First-principles data

Crystal & Space group & Case & Functional & Result \\
\hline
Y2CsF7 & No. 65 & - & DFT (LDA) & V/N 16.5 Å³/atom \\
Zn4Cd6SeSTe8 & P1 & +1% biaxial strain in the (001) plane & DFT (r2SCAN) & average electron effective mass 0.10 mₑ \\